Simulation summary

the reaction AlH(CH3)2* → AlH(CH3)* + CH3* on Al-terminated γ-TiAl(110) precovered with 8.8 Cl per nm², 1.37 nm² cell
functional: harmonic transition-state theory on optB88-vdW//rev-vdW-DF2
remark: the same calculation in rev-vdW-DF2 missed its lab check on clean surfaces' barriers; the surface itself rearranges; the layer rearranges into a lower form than its reference; it may split as it lands; the layer has a lower arrangement that the search missed; counts from the reactant's rearranged layer; the top may be too high, as its layer is in a higher form than the reactant's; the search may have missed a lower arrangement of the layer; may include a further rebuilding of the surface; the layer is metastable
log10 of the forward rate constant in s⁻¹ (200 °C): 2.9
log10 of the forward rate constant in s⁻¹ (300 °C): 4.4
log10 of the forward rate constant in s⁻¹ (400 °C): 5.4

the reaction Ir(EtCp)(chd)* + H* → Ir(chd)* + EtCpH* on Ir(211) precovered with 5.5 H per nm², 1.82 nm² cell, EtCpH: 1-ethylcyclopentadiene, chd: 1,3-cyclohexadiene
functional: harmonic transition-state theory on rev-vdW-DF2
remark: this method missed its lab check on clean surfaces' barriers; an adsorbate's ring lies on the surface, and has nearly left its metal; may be too fast, as any rise to the separated fragments isn't counted
log10 of the forward rate constant in s⁻¹ (200 °C, per site at unit coverages): -3.8
log10 of the forward rate constant in s⁻¹ (300 °C, per site at unit coverages): -0.7
log10 of the forward rate constant in s⁻¹ (400 °C, per site at unit coverages): 1.6

reaction Ru(Cp)* + H* → Ru* + CpH* on Ru(10-15)
functional: harmonic transition-state theory on optB88-vdW//rev-vdW-DF2
remark: the same calculation in rev-vdW-DF2 missed its lab check on barriers; an adsorbate's ring lies on the surface, and has nearly left its metal; the saddle is only one stage's, and another may be higher; the barrier may be far too high, as the path may not begin at the reactant's lowest pose; DFT didn't follow the whole path
log10 of the forward rate constant in s⁻¹ (200 °C, per site at unit coverages): -4.2
log10 of the forward rate constant in s⁻¹ (300 °C, per site at unit coverages): -1.2
log10 of the forward rate constant in s⁻¹ (400 °C, per site at unit coverages): 0.9

TiBr4* + SiI3* → TiBr3* + SiBrI3* over Si/Ti-terminated C54 TiSi2(131), with the axes ordered a < b < c
functional: harmonic transition-state theory on RPBE//rev-vdW-DF2
remark: a reactant or product has no intact minimum; further bonds break past the saddle
log10 of the forward rate constant in s⁻¹ (200 °C, per site at unit coverages): -0.8
log10 of the forward rate constant in s⁻¹ (300 °C, per site at unit coverages): 1.5
log10 of the forward rate constant in s⁻¹ (400 °C, per site at unit coverages): 3.1

elementary step SiH3N(CH3)2* → SiH2N(CH3)2* + H* on NiSi(111) (Ni/Si termination, Cl precoverage 6.9 nm⁻²), simulation cell of 1.16 nm² in the surface plane
functional: harmonic transition-state theory on RPBE//rev-vdW-DF2
remark: the surface itself rearranges; the layer rearranges into a higher form than its reference, and a lower one may exist; may be too fast, as any rise to the separated fragments isn't counted; the reactant is unbound in this method, so this means little
log10 of the forward rate constant in s⁻¹ (200 °C): -2.2
log10 of the forward rate constant in s⁻¹ (300 °C): 0.2
log10 of the forward rate constant in s⁻¹ (400 °C): 1.9

reaction CH3C* → CH3* + C* on Al/Cu-terminated η2-CuAl(001) (axes b < c < a)
functional: harmonic transition-state theory on optB88-vdW//rev-vdW-DF2
remark: the same calculation in rev-vdW-DF2 missed its lab check on barriers
log10 of the forward rate constant in s⁻¹ (200 °C): -5.5
log10 of the forward rate constant in s⁻¹ (300 °C): -2.3
log10 of the forward rate constant in s⁻¹ (400 °C): 0.0
log10 of the backward rate constant in s⁻¹ (300 °C, per site at unit coverages): -2.0

SiH3CH3* → SiH2CH3* + H* elementary reaction on Si-terminated PtSi ((011) facet, axes b < a < c) with an F precoverage of 7.6 per nm², simulation cell of 1.58 nm² in the surface plane
functional: harmonic transition-state theory on r2SCAN+rVV10//rev-vdW-DF2
remark: the same calculation in rev-vdW-DF2 missed its lab check on clean surfaces' barriers; the surface itself rearranges; the layer rearranges into a lower form than its reference; it may split as it lands; the layer has a lower arrangement that the search missed; the saddle has no imaginary mode on a rigid slab; counts from the reactant's rearranged layer; the top may be too high, as its layer is in a higher form than the reactant's; may include a further rebuilding of the surface
log10 of the forward rate constant in s⁻¹ (200 °C): 5.1
log10 of the forward rate constant in s⁻¹ (300 °C): 6.4
log10 of the forward rate constant in s⁻¹ (400 °C): 7.2

dissociation of adsorbed MoO2I2 into adsorbed MoOI2 and O on C2H5-precovered Mo(110) (3.6 C2H5 per nm²), simulation cell of 1.12 nm² in the surface plane
functional: harmonic transition-state theory on r2SCAN+rVV10//rev-vdW-DF2
remark: the same calculation in rev-vdW-DF2 missed its lab check on clean surfaces' barriers; the layer rearranges into a higher form than its reference, and a lower one may exist; may be too fast, as any rise to the separated fragments isn't counted
log10 of the forward rate constant in s⁻¹ (200 °C): 6.7
log10 of the forward rate constant in s⁻¹ (300 °C): 7.7
log10 of the forward rate constant in s⁻¹ (400 °C): 8.5
log10 of the reaction probability per collision from the gas (300 °C, if the layer doesn't block it): 0.0

the reaction AlH(CH3)2* → AlH(CH3)* + CH3* on Al-terminated Al3Ta(110) precovered with 8.6 CH3 per nm², 1.4 nm² cell
functional: harmonic transition-state theory on rev-vdW-DF2
remark: this method missed its lab check on clean surfaces' barriers; an adsorbed state may be short-lived; the layer has a lower arrangement that the search missed; the surface itself rearranges; the layer rearranges into a higher form than its reference, and a lower one may exist; only an estimate, as no saddle converged; may be too fast, as any rise to the separated fragments isn't counted; a reactant or product has no intact minimum
log10 of the forward rate constant in s⁻¹ (200 °C): 3.1
log10 of the forward rate constant in s⁻¹ (300 °C): 4.2
log10 of the forward rate constant in s⁻¹ (400 °C): 5.0

reaction Al(Me-amd)(CH3)2* → Al(Me-amd)(CH3)* + CH3* on Al-terminated θ-CuAl2(001), Me-amd: N,N'-dimethylacetamidinate
functional: harmonic transition-state theory on RPBE//rev-vdW-DF2
remark: the barrier may be far too high, as the top wasn't joined to the reactant; no saddle, as the path falls straight to the products
log10 of the forward rate constant in s⁻¹ (200 °C): 2.8
log10 of the forward rate constant in s⁻¹ (300 °C): 4.3
log10 of the forward rate constant in s⁻¹ (400 °C): 5.4
log10 of the backward rate constant in s⁻¹ (300 °C, per site at unit coverages): 0.8
log10 of the reaction probability per collision from the gas (300 °C): -17.4

the reaction SiI3N(CH3)2* → SiI2N(CH3)2* + I* on Si-terminated HfSi(210) (axes b < c < a)
functional: harmonic transition-state theory on RPBE//rev-vdW-DF2
remark: an adsorbate has partly split; it probably has a faster way to split; further bonds break past the saddle
log10 of the forward rate constant in s⁻¹ (200 °C): 11.3
log10 of the forward rate constant in s⁻¹ (300 °C): 11.5
log10 of the forward rate constant in s⁻¹ (400 °C): 11.7

reaction Ru(chd)(CO)3* → Ru(cyclo[CH2CHCHCHCHCH])(CO)3* + H* on Al-terminated RuAl(100) precovered with 6.2 CH3 per nm², 1.61 nm² cell, chd: 1,3-cyclohexadiene
functional: harmonic transition-state theory on r2SCAN+rVV10//rev-vdW-DF2
remark: the same calculation in rev-vdW-DF2 missed its lab check on clean surfaces' barriers; the barrier may be too high, as the path starts above the reactants' lowest state; may be too fast, as any rise to the separated fragments isn't counted
log10 of the forward rate constant in s⁻¹ (200 °C): -11.8
log10 of the forward rate constant in s⁻¹ (300 °C): -7.9
log10 of the forward rate constant in s⁻¹ (400 °C): -5.1
log10 of the reaction probability per collision from the gas (300 °C, if the layer doesn't block it): -19.1

the reaction HfCpNCl* → HfCpCl* + N* on Hf/N-terminated HfN(100)
functional: harmonic transition-state theory on RPBE//rev-vdW-DF2
log10 of the forward rate constant in s⁻¹ (200 °C): -15.5
log10 of the forward rate constant in s⁻¹ (300 °C): -10.6
log10 of the forward rate constant in s⁻¹ (400 °C): -7.1
log10 of the backward rate constant in s⁻¹ (300 °C, per site at unit coverages): 8.0

reaction Al(CH3CH(CH2)CH3)2(dmap)* → Al(CH3CH(CH2)CH3)2* + dmap* on Al-terminated Ni2Al3(10-11), dmap: 1-dimethylamino-2-propoxide
functional: harmonic transition-state theory on RPBE//rev-vdW-DF2
log10 of the forward rate constant in s⁻¹ (200 °C): 7.4
log10 of the forward rate constant in s⁻¹ (300 °C): 8.5
log10 of the forward rate constant in s⁻¹ (400 °C): 9.3
log10 of the backward rate constant in s⁻¹ (300 °C, per site at unit coverages): 3.9
log10 of the reaction probability per collision from the gas (300 °C): -10.6

reaction MoF6* → MoF5* + F* on Si-terminated Mo3Si(110) precovered with 3.0 N(CH3)2 per nm², simulation cell of 1.35 nm² in the surface plane
functional: harmonic transition-state theory on r2SCAN+rVV10//rev-vdW-DF2
remark: the same calculation in rev-vdW-DF2 missed its lab check on clean surfaces' barriers; the layer rearranges into a higher form than its reference, and a lower one may exist; may be too fast, as any rise to the separated fragments isn't counted
log10 of the forward rate constant in s⁻¹ (200 °C): 5.9
log10 of the forward rate constant in s⁻¹ (300 °C): 7.0
log10 of the forward rate constant in s⁻¹ (400 °C): 7.8

reaction Ni(CH2CHCH2)(Cp)* → Ni(Cp)* + CH2CHCH2* on Al/Ni-terminated NiAl(110) precovered with 22.4 Ni per nm², simulation cell of 0.94 nm² in the surface plane
functional: harmonic transition-state theory on optB88-vdW//rev-vdW-DF2
remark: the same calculation in rev-vdW-DF2 missed its lab check on clean surfaces' barriers; the surface itself rearranges; the program warned about an electronic state; an adsorbate's ring lies on the surface, and has nearly left its metal; an adsorbed state may be short-lived; the layer rearranges into a higher form than its reference, and a lower one may exist; only an estimate, as no saddle converged; may be too fast, as any rise to the separated fragments isn't counted
log10 of the forward rate constant in s⁻¹ (200 °C): 10.3
log10 of the forward rate constant in s⁻¹ (300 °C): 10.8
log10 of the forward rate constant in s⁻¹ (400 °C): 11.1